RPBE//r2SCAN+rVV10 run on clean 2×1-reconstructed Si(001), reaction GeH3SiH3(g) → GeH2SiH3* + H* (dissociative adsorption) at facing atoms of two dimer rows (bare Si and bare Si), cell area 2.36 nm² (remark: not checked against measurements) finished: adsorption energy prior to reaction (negative values indicate binding) = 0.06 eV
RPBE//r2SCAN+rVV10 run on α-cristobalite SiO2(101) with 4.9 single silanols per nm², reaction O-Sb(OEt)2* + Sb(SiMe3)3 → O-Sb(OEt)(Sb(SiMe3)2)* + SiMe3(OEt) (ligand swap with a co-reactant; following O-H* + Sb(OEt)3 → O-Sb(OEt)2* + EtOH; the grafted Sb is bonded to one O of the surface), 1.63 nm² cell (remark: not checked against measurements) finished: adsorption energy prior to reaction, negative for binding = 0.67 eV, reaction energy from separated reactants to separated products = -0.38 eV, reaction energy ΔE, separated reactants → separated products, at the most favorable site found = -0.70 eV, reaction energy ΔE, separated reactants → adsorbed products (before desorption) = 1.26 eV